Computed values

Task: estimate the DLPNO-CCSD(T)/CBS//B3LYP-D4 plus ωB97M-V/SMD solvation result for the acid-hydrolytic breaking of the Si-H bond of Si(SiH$_3$)F$_2$-H by H$_3$O⁺ in water, a cluster representing silicon (explicit solvation by 3 further H2O, 1 mol dm⁻³ etchant, by an associative mechanism) (remark: this method missed its lab check; no saddle was found, so a constrained structure stands in for it; probably too high, as the hydronium must stay beside the bond).
Answer: Gibbs free energy of the first transition state (Si-O bond formation) relative to the separated reactants at 25 °C 56.6 kJ mol⁻¹

Q: What does PBEsol give for Bi diffusion along the Σ3 (111)[1-10] symmetric tilt grain boundary in fcc Cu (remark: the same calculation in r2SCAN missed its lab check)?
A: The substitutional bismuth energy relative to the most stable bismuth state there is 0.00 eV and the relative stability of the Bi_Cu–V_Cu pair (energy above the most stable Bi state there) is 0.62 eV.

Q: What does TASK on r2SCAN geometries give for Zn$_2$SnO$_4$ (P$_{4122}$) with 12.5% of the Zn sites occupied by Ge (3.1×10²¹ cm⁻³) (charge-neutral periodic doping, site bonded to 4 oxygen atoms, cell fixed to the undoped r2SCAN lattice, dopant site symmetry 2, no spin-orbit interaction) (remark: not checked against measurements; another form is close in energy, and other methods may prefer it; the conduction band edge is ill-defined)?
A: The energy shift on doping of the lowest component of the split conduction band minimum is -1.716 eV, the spectral weight of the lowest level of the split conduction band edge is 48 %, the energy shift on doping of the second-lowest component of the split conduction band minimum is 0.882 eV and the spectral weight carried by the second-lowest level arising from the conduction-band-edge splitting is 48 %.

Q: What does r2SCAN+rVV10 give for the band of the C-C stretch of CH bonded to two C and Co (mixed with the bend of CH bonded to two C and Co; the higher in wavenumber of 2 such; 2 modes per cell) at the reacting site after the step CoCp(CO)2 → Co(C5H5)(CO)* + CO* on bare Rh(111) surface (cell covering 1.0 square nanometres) (remark: such values missed their lab check in r2SCAN+rVV10; the product may have lower forms)?
A: The intensity-weighted centroid of the harmonic frequencies is 1367 cm-1 and the harmonic wavenumber with deuterium substituted for hydrogen is 1334 cm-1.

Task: estimate the LDA result for the Ruddlesden-Popper phase Ba$_5$Sn$_4$O$_{13}$ (I4/mmm symmetry, relaxed to zero stress, a ≤ b along the ideal RP parent axes) (remark: not checked against measurements).
Answer: ⟨B–X–B⟩ angle (B = octahedral cation, X = bridging anion) 179.3 degrees

Task: estimate the RPBE//rev-vdW-DF2 result for N(CH3)3 adsorbed on Al/Cu-terminated η2-CuAl(001) (axes b < c < a) (remark: the same calculation in rev-vdW-DF2 missed its lab check).
Answer: adsorption energy (negative values indicate binding) -0.41 eV and E$_{form}$ (ref. CH$_4$(g), NH$_3$(g), H$_2$(g)) 2.75 eV

Task: estimate the HSE06 result for the aluminum-hydrogen pair (Al$_\text{Mg}$–H$_\text{i}$) in rock-salt MgO (charge +1, spin 1/2, about Cs symmetry, nucleus: Mg with 1 H at 1.84 Å and 6 O at 2.03 to 2.43 Å, 1.84 Å from the atom with the most spin) (remark: this charge is never the stable one).
Answer: magnesium-25 quadrupole coupling constant eQV_zz/h 3.87 MHz, EFG asymmetry (V$_{xx}$ − V$_{yy}$)/V$_{zz}$ 0.38, N↑ − N↓ in the atom's Voronoi cell 0.002 electrons, PAW-sphere p spin population of the atom 0.002 electrons and d-projected spin magnetization within the atom's PAW sphere 0.003 electrons

Task: estimate the transition-state theory on r2SCAN+rVV10 result for the reaction Ga-O + H2S → Ga-SH + H-O of one molecule with one Ga-O bond in glassy Ga$_2$O$_3$ (one bond chosen as representative, 2.01 Å long, coordination 6 O at the attacked Ga and 3 Ga at the leaving O, angles to the bond at that O 107° and 131°) (remark: not checked against measurements; a learned potential made the glass; other bonds change too; the search is unsure in glasses with a metal; no tunnelling or back reaction).
Answer: log10 rate coefficient (s⁻¹, molecule already at the bond, 400 °C) 11.2, log10 of the reaction rate per bond in s⁻¹ at 400 °C, in equilibrium with the gas at 1 bar -16.2, log10 rate coefficient (s⁻¹, molecule already at the bond, 900 °C) 12.0 and log10 of the reaction rate per bond in s⁻¹ at 900 °C, in equilibrium with the gas at 1 bar -7.3

Task: estimate the harmonic transition-state theory on rev-vdW-DF2 result for dissociation of adsorbed Al(C$_2$H$_5$)Cl into adsorbed AlCl and C$_2$H$_5$ on the (101) surface of θ-CuAl$_2$, Al/Cu-terminated (remark: this method missed its lab check on barriers).
Answer: log10 of the rate constant of the forward reaction in s⁻¹ at 200 °C 4.4, log10 of the rate constant of the forward reaction in s⁻¹ at 300 °C 5.8, log10 of the rate constant of the forward reaction in s⁻¹ at 400 °C 6.8 and log10 of the reverse rate coefficient in s⁻¹ per surface site at 300 °C, for unit coverages of the reacting species 6.3

Task: estimate the r2SCAN+rVV10 result for an isolated Mn adatom on Nb(100) (remark: this method missed its lab check on metal adatoms; functionals disagree on its spin).
Answer: E$_b$ of the adatom relative to the free atom (negative = bound) -3.355 eV

Q: What does r2SCAN give for Cl_Si substitutional defect at the coincidence-site interface of tetragonal-phase MoSi$_2$(110) and N-terminated WC-structured TaN(0001) (one impurity atom per 0.71 nm², near-coincidence match of 4:9 surface cells, in-plane rotation 0.1°, misfit accommodated by straining TaN 2.8% and 2.5%) (remark: not checked against measurements; an idealized interface, with no sites tried inside the TaN; the fracture surfaces are metastable; the host has moments that may be an artifact)?
A: The energy change on moving a substitutional solute atom from bulk MoSi$_2$ to the TaN fracture surface is -5.76 eV.

Task: estimate the result of a mean-field microkinetic model on r2SCAN+rVV10//rev-vdW-DF2 (worse than guessing on published processes) for the Co(tmeda)Cl$_2$/SiHCl$_3$/H$_2$ thermal ALD process for CoSi$_2$ on Co/Si-terminated CoSi$_2$(110) (doses: 10 Pa for 2 s then 100 Pa for 10 s then 100 Pa for 10 s, with 5 s purges, tmeda: tetramethylethylenediamine) (remark: this model missed its lab check; growth from the precursor alone may be false; the model has no sink for the precursor's carbon, so any that stays limits growth; some by-products' volatility is assumed; self-limited growth, off the film's composition, with solid Si3N4 favoured; not yet steady).
Answer: net growth per cycle of cobalt at a deposition temperature of 200 °C 0.49 atoms/nm² and net growth per cycle of silicon at a deposition temperature of 200 °C 0.50 atoms/nm²

Q: What does RPBE on rescaled r2SCAN geometries give for an unsupported (110) film with a thickness of 1.27 nm, made of Al$_3$Zr (space group I4/mmm) (D0₂₃, 9 atomic layers, symmetric Al termination)?
A: The density of states at the Fermi level is 0.297 states/(eV atom).

Q: What does r2SCAN+rVV10 give for one Kr atom in glassy Nb$_2$O$_5$ (static structure, most stable location in one simulation box, center-to-nearest-atom distance in undisturbed glass: 2.71 Å, shortest contact: Kr···O 2.90 Å) (remark: a learned potential made the glass)?
A: The krypton partial charge from Bader analysis is 0.02 e, the displacement of the most displaced atom of the amorphous host is 0.31 Å and the energy cost of deforming the glass is 0.19 eV.

Q: What does r2SCAN on HSE06 geometries give for a substitutional molybdenum impurity in cubic diamond (C) (charge 0, spin 1, about Td symmetry, nucleus: C with 4 C at 1.54 Å, 3.57 Å from the atom with the most spin, mean of 6 alike)?
A: The N↑ − N↓ in the atom's Voronoi cell is 0.000 electrons.

Q: What does PBEsol on HSE06 geometries give for substitutional cadmium on the indium site in bixbyite In$_2$O$_3$ (charge +1, spin 1, on the In site with 6 O at a mean 2.19 Å, about C2 symmetry, nucleus: O with 1 Cd at 2.15 Å and 3 In at 2.18 to 2.21 Å, 2.84 Å from the atom with the most spin, mean of 2 alike) (remark: a lower, rearranged state exists)?
A: The Fermi contact hyperfine coupling a$_{iso}$ of ¹⁷O is -5.26 MHz, the anisotropic ¹⁷O hyperfine coupling constant b (A∥ = a + 2b) is -11.2 MHz, the oxygen-17 quadrupole coupling constant (QCC) is -2.85 MHz and the N↑ − N↓ in the atom's Voronoi cell is 0.143 electrons.

Q: What does PBEsol + non-self-consistent spin-orbit coupling on rescaled r2SCAN geometries give for a free-standing 0.78 nm thick (101) film of Ta2Si (space group I4/mcm) (12 atomic layers, both faces Ta-terminated and cut 0.34 Å above the next Si layer)?
A: The density of states at the Fermi level is 0.731 states/(eV atom).

Task: estimate the r2SCAN ΔSCF on r2SCAN+rVV10 geometries result for a C atom (bonded to 3 H and Si; one of 6 alike) of intact adsorbed SiMe3(NHSiMe3) on bare h-La$_2$O$_3$(0001) (at a coverage of 0.83/nm²) (remark: not checked against measurements).
Answer: initial-state part of the C 1s shift (relative to C bonded to 3 H and Si in gaseous SiMe3(NHSiMe3)) 0.38 eV

Q: What does PBEsol ΔSCF on HSE06 geometries give for a C atom (bonded to 4 Si at 1.79 to 1.86 Å; 2.8 Å from the defect's centre; 1.6 Å into the 4H-SiC from the interface at the Si face (0001) of 4H-SiC) at interstitial H (charge 0; spin moment 1 μB; 1.2 Å into the amorphous SiO2 from the interface at the Si face (0001) of 4H-SiC) in a stack of 4H-SiC/SiO$_2$ heterostructure formed on the polar faces (remark: atoms' shifts narrowly missed their lab check; one small model of the interface; the mean of any spin-split line)?
A: The defect-induced shift in the C 1s binding energy of the same atom is 0.60 eV.

Q: What does HSE06 ΔSCF give for a Si atom (bonded to 1 H at 1.48 Å and 3 Si at 2.32 to 2.33 Å; bonded to the added H; 2.0 Å into the Si from the interface) at a Si vacancy with added 2 H (charge 0; 3.4 Å into the Si from the interface) in a stack of SiO2 on Si(001) (model 3) (remark: atoms' shifts narrowly missed their lab check; one small model of the interface; the frozen core made Si's shifts 12% too large in test molecules)?
A: The Si 2p BE shift (zero at the mean line inside defect-free Si) is -0.15 eV.

Q: What does HSE06-D3(BJ)//r2SCAN+rVV10 give for the reaction Ca* + 2 Htfac(g) → Ca vacancy holding 2 H + Ca(tfac)2(g) (tfac = trifluoroacetylacetonate) at a top Ca atom (originally bonded to 5 O) on unpassivated CaO(100) surface (simulation cell with a 1.37 nm² cross-section parallel to the surface) (remark: r2SCAN+rVV10 missed its lab check on which materials etch)?
A: The overall ΔE per removed atom is -0.53 eV.

Q: What does r2SCAN+rVV10 give for the reaction Ge-Se + HBr → Ge-Br + H-Se of one molecule with one Ge-Se bond in glassy GeSe$_2$ (one bond chosen as representative, 2.65 Å long, coordination 3 Se at the attacked Ge and 3 Ge at the leaving Se, angles to the bond at that Se 97° and 105°) (remark: a learned potential made the glass)?
A: The ZPE(pre-reaction complex) − ZPE(free molecule) − ZPE(empty glass) is 0.04 eV.

Task: estimate the r2SCAN result for an O atom (bonded to 1 Ga and 3 Zn; 2.86 Å from the defect) at an O vacancy holding two H (charge 0; as two H on metals; the missing O was bonded to 1 Ga and 3 Zn; nearest metals Ga at 1.8 Å, Zn at 2.1 Å, Zn at 2.2 Å, Zn at 3.1 Å and Zn at 3.2 Å) in gallium zinc oxide (amorphous, 1 Ga per 2 Zn) (remark: such values missed their lab check; a learned potential made the glass; includes a lasting rearrangement of the glass).
Answer: C_Q(¹⁷O) -2.90 MHz and electric-field-gradient (EFG) asymmetry η 0.77

Task: estimate the PBE0-D3(BJ)/SMD//B3LYP-D4 with no outer waters result for [Sn(H$_2$O)$_5$]²⁺ + NH$_2$OH ⇌ [Sn(NH$_2$OH)(H$_2$O)$_4$]²⁺ + H$_2$O in water (ligand, in any protonation state: hydroxylamine) (remark: the same calculation in ωB97M-V/SMD missed its lab check; the method's mean absolute error on like measurements is 10.0 log units).
Answer: log10 of the association constant at 25 °C 5.2